1. dissociative electron capture by gaseous InCl₂(NH₃) to form atomic chlorine and InCl(NH₃)⁻ (a loose cluster of fragments): PBE0-D3(BJ)//ωB97X-D3(BJ) (remark: not checked against measurements) thermodynamic threshold energy at 0 K 2.08 eV
2. Co substituting for Si at the Σ3 (112)[1-10] symmetric tilt grain boundary in fluorite CoSi2, 0.96 solute atoms per nm²: r2SCAN + Landauer transport (remark: this method missed its lab check on pure metals' clean boundaries; what a magnetic solute adds depends strongly on the functional; the functionals differ on the solute's moment; may not be converged) spin-up specific resistance 3.50 fΩ m², specific resistance, ↓ spin channel only 3.62 fΩ m²
3. gas-phase dissociation CaMe → Ca + CH3: CCSD(T)//ωB97X-D3(BJ) (remark: not checked against measurements) bond dissociation energy at 0 K 1.39 eV
4. amorphous Ta₂O₅ surface with an OH density of 4.7 nm⁻², reaction O-H* + MoO2Cl2 → O-MoO2Cl* + HCl at a full inhibitor layer of butanethiol (bound by BuSH + OH* → C4H9S* + H2O; 3.1 per nm²), less one molecule per cell,, 1.27 nm² cell: r2SCAN+rVV10 (remark: an unconfirmed saddle; one patch of a glass that a learned potential made; the slab has a lower form) Bader charge of the reacting O atom at the transition state -1.25 e, Bader charge of the reacting H atom at the transition state 0.52 e, Bader charge of the reacting Mo atom at the transition state 2.59 e, Bader charge of the reacting Cl atom at the transition state -0.58 e